| Formula | Symmetry | Method | Result | measured |
|---|---|---|---|---|
| monoclinic Ag₃AlP₂ | P2₁ | r2SCAN+rVV10 | volume 19 Å³/atom | - |
| β-Ca₂SiO₄ | P2₁/c | LDA | shear modulus 60 GPa; Young's modulus 155 GPa | Ca2SiO4 (phase not stated): Young's modulus 140 GPa |
| monoclinic ScMo₃Mn₈Al₆C₆ | Cm | r2SCAN | formation energy -0.2 eV/atom | - |
| Mo7C2 | P21 | r2SCAN | volume 14 Å³/atom | - |
| monoclinic TiBO₃ | C2/c | r2SCAN+U | formation energy -3.0 eV/atom | - |
| rhombohedral GdHBr | R3̄m | r2SCAN+rVV10 fit to orders | magnon bandwidth by the fit to orders 11 meV; Curie-Weiss temperature by the fit to orders -125 K; mean-field ordering temperature by the fit to orders 107 K | - |
| InZrN | P3m1 | r2SCAN | volume 17 Å³/atom | - |
| tetragonal Sc₂Pd₅Bi₃ | P4/mmm | r2SCAN+rVV10 | formation energy -0.5 eV/atom | - |
| monoclinic LiCa₆Ni₃O₁₂ | C2 | r2SCAN | largest atomic moment 0.84 μB; magnetisation 0.05 T | - |
| Al2VO4 | Pma2 | r2SCAN+U | computed least direct gap 0.97 eV | - |
| tetragonal TiSbTe₄ | P4/mcc | r2SCAN+rVV10 | net magnetic moment 0.0 μB/atom | - |
| Be2Sc2CO3 | P21 | r2SCAN | net magnetic moment 0.0 μB/atom | - |
| PdCuC | Cmcm | r2SCAN | density 8.44 g/cm³; energy above competing phases 87 meV/atom; cohesive energy 5.20 eV/atom; states at Fermi level 0.32 per eV per atom | - |
| orthorhombic Cr₃TeSe₂ (312) | Cmcm | r2SCAN+rVV10 | work function 4.2 eV | - |
| hexagonal CuGe₃ | P6₃/mmc | r2SCAN | volume 20 Å³/atom | - |
| tetragonal Mn₂Co₄GeAs | P4/mmm | r2SCAN | net magnetic moment 1.4 μB/atom | - |
| GeSi2Se6 | P-31m | r2SCAN+rVV10 | volume 22 Å³/atom | - |
| Te2SeO9 | P-3c1 | diffusion Monte Carlo on cohesion (with LDA's fixed nodes, against r2SCAN+rVV10) | correction by diffusion Monte Carlo to the cohesive energy -0.44 eV per atom | - |
| IrO(NO3)2 | P1 | r2SCAN+rVV10 | density 3.88 g/cm³; energy above competing phases 95 meV/atom; cohesive energy 4.06 eV/atom | - |
| tetragonal Fe₃Rh₄In | P4/mmm | r2SCAN+DMFT at 600 K with a fixed double counting, paramagnetic | largest instantaneous local moment along one axis by DMFT 3.07 μB; paramagnet's largest lasting local moment along one axis by DMFT 2.92 μB | - |
| trigonal GeTeSe | P3m1 | r2SCAN+rVV10 | density 6.05 g/cm³; cohesive energy 3.10 eV/atom; states at Fermi level 0.513 per eV per atom | GeTeSe (α): density 5.6 g/cm³ |
| tetragonal Bi₂FeMoO₇ | P4₁ | HSE06 | computed band gap 1.0 eV | - |
| orthorhombic YTi₄N₆ | Cmcm | r2SCAN | formation energy -1.8 eV/atom | - |
| rhombohedral AlCrO₄F | R3m | r2SCAN+rVV10 | computed band gap 3.0 eV | - |
| orthorhombic La₆NbNi | Imma | r2SCAN | volume 32 Å³/atom | - |
| monoclinic ordered Zr₀.₅Ti₀.₅CrGe (101̄) | P2₁/m | r2SCAN | surface energy 1.9 J/m2 | - |
| Mg3VO4 | R-3m | HSE06 | computed band gap 3.2 eV | - |
| monoclinic Zn₂InCrS₅ | Pc | r2SCAN+rVV10 | energy above competing phases 49 meV/atom | - |
| tetragonal YCu₂Si | I4/mmm | r2SCAN | density 5.84 g/cm³; energy above competing phases 249 meV/atom; cohesive energy 4.45 eV/atom; states at Fermi level 0.54 per eV per atom | - |
| monoclinic Zn₄SnO₅ | P2₁ | r2SCAN+rVV10 | volume 14 Å³/atom | - |
| monoclinic Cu₂Ni₂O₅ | C2/m | r2SCAN+U | largest atomic moment 1.59 μB; magnetisation 0.00 T; lead of parallel spins over the best other order -94 meV per magnetic atom | - |
| triclinic Ca₃LaMn₂Ge₂O₁₂ | P1̄ | r2SCAN | formation energy -2.6 eV/atom | - |